Computed values

According to PBEsol, a BaCaPb(100) slab (Pnma, orthorhombic) (8.8 Å thin film) (remark: doubtful: the cells may differ in a second way, such as a distortion that only some of them made, so their differences needn't come from the stated change) has an electron work function of 3.6 eV.
At the M05-2X level, the point defect In_Pt in Li2PtH6 (Fm-3m, cubic) (substituted fraction x = 1/8) shows a calculated largest eigenvalue gap in the neighborhood of the Fermi level of 2.133 eV, a calculated energy gap between occupied and unoccupied states of 0.000 eV, a net spin magnetic moment per cell of 1 μB and a largest on-site spin moment of 0.083 μB.